crystal; space group; functional; result
Zr3NbIn2; Cmmm, #65; DFT (r2SCAN); "ħω_p (intraband, unscreened) 2.09 eV; lowest principal unscreened plasma frequency 2.00 eV; energy of the lowest-lying plasmon 14.71 eV; solar absorptivity of the opaque material 44 %; T_lum (film thickness 10 nm) 18 %; hyperbolic bandwidth 0.00 eV"
TiMoAs; P-62m, #189; DFT (r2SCAN); "ħω_p (intraband, unscreened) 2.31 eV; lowest principal unscreened plasma frequency 1.81 eV; energy of the lowest-lying plasmon 21.49 eV; solar absorptivity of the opaque material 43 %; T_lum (film thickness 10 nm) 14 %; hyperbolic bandwidth 0.00 eV"
Rh5Pd; P4/mmm, #123; DFT (r2SCAN); "ħω_p (intraband, unscreened) 7.77 eV; lowest principal unscreened plasma frequency 7.19 eV; energy of the lowest-lying plasmon 8.79 eV; −ε′/ε″ (633 nm) 1.3; solar absorptivity of the opaque material 16 %; T_lum (film thickness 10 nm) 11 %"
BaMg2Ag4Zn; R-3m, #166; DFT (r2SCAN); "ħω_p (intraband, unscreened) 5.17 eV; lowest principal unscreened plasma frequency 3.77 eV; energy of the lowest-lying plasmon 7.79 eV; −ε′/ε″ (633 nm) 1.3; solar absorptivity of the opaque material 25 %; T_lum (film thickness 10 nm) 33 %"
Fe2RhGa; F-43m, #216; DFT (r2SCAN); "ħω_p (intraband, unscreened) 5.37 eV; energy of the lowest-lying plasmon 6.89 eV; −ε′/ε″ (633 nm) 0.29; solar absorptivity of the opaque material 41 %; T_lum (film thickness 10 nm) 23 %; average interband ε₂ between 800 and 2500 nm 21"
ScHfZr2As4; P2/m, #10; DFT (r2SCAN); "ħω_p (intraband, unscreened) 4.90 eV; lowest principal unscreened plasma frequency 4.65 eV; energy of the lowest-lying plasmon 18.56 eV; solar absorptivity of the opaque material 49 %; T_lum (film thickness 10 nm) 41 %; hyperbolic bandwidth 0.00 eV"
Pt4AuP; C2/c, #15; DFT (r2SCAN); "ħω_p (intraband, unscreened) 3.79 eV; lowest principal unscreened plasma frequency 3.10 eV; energy of the lowest-lying plasmon 21.61 eV; −ε′/ε″ (633 nm) 0.01; solar absorptivity of the opaque material 41 %; T_lum (film thickness 10 nm) 24 %"
YRh4B; P6/mmm, #191; DFT (r2SCAN); "ħω_p (intraband, unscreened) 4.46 eV; lowest principal unscreened plasma frequency 3.90 eV; energy of the lowest-lying plasmon 22.23 eV; −ε′/ε″ (633 nm) 0.30; solar absorptivity of the opaque material 35 %; T_lum (film thickness 10 nm) 18 %"
Mg2PtSi; P63/mmc, #194; DFT (r2SCAN); "ħω_p (intraband, unscreened) 4.62 eV; lowest principal unscreened plasma frequency 2.37 eV; energy of the lowest-lying plasmon 16.41 eV; solar absorptivity of the opaque material 52 %; T_lum (film thickness 10 nm) 26 %; hyperbolic bandwidth 0.36 eV"
SrY3Co; Pm-3m, #221; DFT (r2SCAN); "ħω_p (intraband, unscreened) 2.16 eV; energy of the lowest-lying plasmon 10.66 eV; −ε′/ε″ (633 nm) 0.23; solar absorptivity of the opaque material 44 %; T_lum (film thickness 10 nm) 30 %; average interband ε₂ between 800 and 2500 nm 27"
Ca2IrPdAl4; Amm2, #38; DFT (r2SCAN); "ħω_p (intraband, unscreened) 4.41 eV; lowest principal unscreened plasma frequency 3.16 eV; energy of the lowest-lying plasmon 14.29 eV; −ε′/ε″ (633 nm) 0.69; solar absorptivity of the opaque material 39 %; T_lum (film thickness 10 nm) 43 %"
Sc3NiAl2; P4/mmm, #123; DFT (r2SCAN); "ħω_p (intraband, unscreened) 3.52 eV; lowest principal unscreened plasma frequency 2.94 eV; energy of the lowest-lying plasmon 14.39 eV; solar absorptivity of the opaque material 45 %; T_lum (film thickness 10 nm) 23 %; hyperbolic bandwidth 0.00 eV"
Pd8ZnP2; C2/m, #12; DFT (r2SCAN); "ħω_p (intraband, unscreened) 4.03 eV; lowest principal unscreened plasma frequency 3.63 eV; energy of the lowest-lying plasmon 15.63 eV; −ε′/ε″ (633 nm) 0.23; solar absorptivity of the opaque material 39 %; T_lum (film thickness 10 nm) 27 %"
Y2Au2In3; C2/m, #12; DFT (r2SCAN); "ħω_p (intraband, unscreened) 4.02 eV; lowest principal unscreened plasma frequency 3.41 eV; energy of the lowest-lying plasmon 11.96 eV; −ε′/ε″ (633 nm) 0.31; solar absorptivity of the opaque material 38 %; T_lum (film thickness 10 nm) 25 %"
AuIn4S3; Pmmn, #59; r²SCAN+rVV10; "ħω_p (intraband, unscreened) 2.48 eV; lowest principal unscreened plasma frequency 1.01 eV; energy of the lowest-lying plasmon 13.99 eV; solar absorptivity of the opaque material 57 %; T_lum (film thickness 10 nm) 37 %; hyperbolic bandwidth 0.01 eV"
PdAu3Al; C2/m, #12; DFT (r2SCAN); "ħω_p (intraband, unscreened) 5.72 eV; lowest principal unscreened plasma frequency 5.34 eV; −ε′/ε″ (633 nm) 0.99; solar absorptivity of the opaque material 27 %; T_lum (film thickness 10 nm) 33 %; hyperbolic bandwidth 0.00 eV"
In5Te; Cmmm; DFT (r2SCAN); "ħω_p (intraband, unscreened) 5.82 eV; lowest principal unscreened plasma frequency 5.56 eV; energy of the lowest-lying plasmon 11.67 eV; −ε′/ε″ (633 nm) 0.97; solar absorptivity of the opaque material 23 %; T_lum (film thickness 10 nm) 18 %"
NbNiCuZn; P4mm, #99; DFT (r2SCAN); "ħω_p (intraband, unscreened) 5.94 eV; lowest principal unscreened plasma frequency 4.74 eV; energy of the lowest-lying plasmon 14.29 eV; −ε′/ε″ (633 nm) 0.53; solar absorptivity of the opaque material 35 %; T_lum (film thickness 10 nm) 34 %"
Sc2Ni3CuSi4; P-4m2, #115; DFT (r2SCAN); "ħω_p (intraband, unscreened) 5.22 eV; lowest principal unscreened plasma frequency 4.60 eV; energy of the lowest-lying plasmon 18.38 eV; solar absorptivity of the opaque material 43 %; T_lum (film thickness 10 nm) 31 %; hyperbolic bandwidth 0.00 eV"
Mg5HfAu6; Immm; DFT (r2SCAN); "ħω_p (intraband, unscreened) 5.55 eV; lowest principal unscreened plasma frequency 4.69 eV; energy of the lowest-lying plasmon 12.39 eV; −ε′/ε″ (633 nm) 1.3; solar absorptivity of the opaque material 23 %; T_lum (film thickness 10 nm) 26 %"
Ti4In2CN; P-3m1, #164; DFT (r2SCAN); "ħω_p (intraband, unscreened) 3.09 eV; lowest principal unscreened plasma frequency 2.18 eV; energy of the lowest-lying plasmon 14.33 eV; solar absorptivity of the opaque material 47 %; T_lum (film thickness 10 nm) 23 %; hyperbolic bandwidth 0.00 eV"
HfNb2Ga2; P4/mbm, #127; DFT (r2SCAN); "ħω_p (intraband, unscreened) 4.09 eV; lowest principal unscreened plasma frequency 3.11 eV; energy of the lowest-lying plasmon 18.65 eV; solar absorptivity of the opaque material 48 %; T_lum (film thickness 10 nm) 28 %; hyperbolic bandwidth 0.00 eV"
Ag6Ga2Al; P-1; DFT (r2SCAN); "ħω_p (intraband, unscreened) 6.92 eV; lowest principal unscreened plasma frequency 6.20 eV; energy of the lowest-lying plasmon 9.51 eV; −ε′/ε″ (633 nm) 0.91; solar absorptivity of the opaque material 22 %; T_lum (film thickness 10 nm) 21 %"
I; Immm; r²SCAN+rVV10; "ħω_p (intraband, unscreened) 6.60 eV; lowest principal unscreened plasma frequency 0.52 eV; energy of the lowest-lying plasmon 5.18 eV; interband absorption edge 0.39 eV; −ε′/ε″ (633 nm) 12; solar absorptivity of the opaque material 41 %"